Simulation summary

orthorhombic NiP [Pbca] by DFT (r2SCAN) -> elastic shear modulus 79.1 GPa, Young's modulus of elasticity 204 GPa, Poisson's ratio ν 0.29, ρ 5.96 g cm⁻³, bulk modulus 163 GPa, universal anisotropy index A^U 0.35
Mg3AgZn8 [P3m1] by DFT (r2SCAN) -> elastic shear modulus 44.5 GPa, Young's modulus of elasticity 113 GPa, Poisson's ratio ν 0.27, ρ 6.20 g cm⁻³, bulk modulus 80.8 GPa, universal anisotropy index A^U 0.43
orthorhombic Sc2Mn3Co [Cmcm] by DFT (r2SCAN) -> elastic shear modulus 58.8 GPa, Young's modulus of elasticity 143 GPa, Poisson's ratio ν 0.22, ρ 5.54 g cm⁻³, bulk modulus 84.9 GPa, universal anisotropy index A^U 0.17
tetragonal Pd2AuIn [P4/mmm] by DFT (r2SCAN) -> elastic shear modulus 56.2 GPa, Young's modulus of elasticity 150 GPa, Poisson's ratio ν 0.34, ρ 13.1 g cm⁻³, bulk modulus 154 GPa, universal anisotropy index A^U 0.46
tetragonal Hf2Ag [I4/mmm] by DFT (r2SCAN) -> elastic shear modulus 57.9 GPa, Young's modulus of elasticity 150 GPa, Poisson's ratio ν 0.29, ρ 12.6 g cm⁻³, bulk modulus 121 GPa, universal anisotropy index A^U 0.72
Ru5RhGa6 [Immm] by DFT (r2SCAN) -> elastic shear modulus 101 GPa, Young's modulus of elasticity 263 GPa, Poisson's ratio ν 0.30, ρ 10.5 g cm⁻³, bulk modulus 224 GPa, universal anisotropy index A^U 0.15
hexagonal LiBC [P6_3/mmc] by DFT (r2SCAN) -> elastic shear modulus 140 GPa, Young's modulus of elasticity 324 GPa, Poisson's ratio ν 0.16, ρ 2.17 g cm⁻³, bulk modulus 129 GPa, universal anisotropy index A^U 4.3
cubic BaCaAuBi [F-43m] by r²SCAN+rVV10 -> elastic shear modulus 11.1 GPa, Young's modulus of elasticity 30.4 GPa, Poisson's ratio ν 0.37, ρ 7.73 g cm⁻³, bulk modulus 40.1 GPa, universal anisotropy index A^U 4.8
rhombohedral CuSe3I [R-3m] by r²SCAN+rVV10 -> elastic shear modulus 14.2 GPa, Young's modulus of elasticity 36.0 GPa, Poisson's ratio ν 0.26, ρ 5.26 g cm⁻³, bulk modulus 22.7 GPa, universal anisotropy index A^U 0.78
tetragonal CdZnSn2Sb4 [I-4] by r²SCAN+rVV10 -> elastic shear modulus 23.1 GPa, Young's modulus of elasticity 59.6 GPa, Poisson's ratio ν 0.29, ρ 5.73 g cm⁻³, bulk modulus 47.3 GPa, universal anisotropy index A^U 0.62
monoclinic CrTi5N6 [C2/m] by DFT (r2SCAN) -> elastic shear modulus 198 GPa, Young's modulus of elasticity 484 GPa, Poisson's ratio ν 0.22, ρ 5.53 g cm⁻³, bulk modulus 290 GPa, universal anisotropy index A^U 0.15
tetragonal ZrCr2Al4 [I4/mmm] by DFT (r2SCAN) -> elastic shear modulus 88.3 GPa, Young's modulus of elasticity 207 GPa, Poisson's ratio ν 0.17, ρ 4.53 g cm⁻³, bulk modulus 106 GPa, universal anisotropy index A^U 0.15
monoclinic C4H12CoN2O6S2 [P2_1/c] by r²SCAN+rVV10 -> elastic shear modulus 13.5 GPa, Young's modulus of elasticity 33.9 GPa, Poisson's ratio ν 0.25, ρ 2.17 g cm⁻³, bulk modulus 21.9 GPa, universal anisotropy index A^U 1.1
orthorhombic LaTa3O9 [Pnma] by DFT (r2SCAN) -> elastic shear modulus 104 GPa, Young's modulus of elasticity 263 GPa, Poisson's ratio ν 0.27, ρ 8.65 g cm⁻³, bulk modulus 186 GPa, universal anisotropy index A^U 0.53
tetragonal Ca4Se3S [P4/mmm] by r²SCAN+rVV10 -> elastic shear modulus 38.8 GPa, Young's modulus of elasticity 94.5 GPa, Poisson's ratio ν 0.22, ρ 3.56 g cm⁻³, bulk modulus 55.8 GPa, universal anisotropy index A^U 0.37
orthorhombic Al10Ge2O19 [Cmc2_1] by DFT (r2SCAN) -> elastic shear modulus 77.5 GPa, Young's modulus of elasticity 200 GPa, Poisson's ratio ν 0.29, ρ 3.44 g cm⁻³, bulk modulus 153 GPa, universal anisotropy index A^U 0.22